Sr2PdPt3Zn4 in P-4m2 / r²SCAN / electrons per atom (filled shells, Pd 4d): 9.6 / band centre from the Fermi level (filled shells, Pd 4d): -2.97 eV / electrons per atom (filled shells, Pt 5d): 9.5 / band centre from the Fermi level (filled shells, Pt 5d): -3.08 eV / electrons per atom (filled shells, Zn 3d): 10 / band centre from the Fermi level (filled shells, Zn 3d): -7.28 eV
Y2Rh3ZnSi4 in P-4m2 / r²SCAN / width of hyperbolic range: 0.00 eV / mean interband ε2 from 800 to 2500 nm: 37
SrPdAu2Ge in Imm2 / r²SCAN / theoretical band gap with spin-orbit coupling: 0.00 eV
EuAl2As2O7 in R32 / r²SCAN / energy above hull: 40 meV/atom / cohesive energy: 5.41 eV/atom / density: 4.24 g/cm³
SrPb4S5 in Immm / r2SCAN+rVV10 / distance to the next valence band: 0.38 eV
AgZn2Ga in R3m / r²SCAN / nearest neighbours (Zn–Ga): 2.72 Å / nearest neighbours (Ag–Zn): 2.73 Å
Co2SnTa4Se12 in C2/m / r2SCAN+rVV10 / nearest neighbours (Co–Se): 2.36 Å / nearest neighbours (Ta–Se): 2.50 Å / nearest neighbours (Sn–Se): 2.80 Å
C8H20AlN3 in P-1 / r2SCAN+rVV10 / field gradient Vzz (Al): 5.11 ×10²¹ V/m² / field gradient's asymmetry (Al): 0.38 / quadrupole coupling size (Al): 18.1 MHz / highest NQR line (Al): 5.29 MHz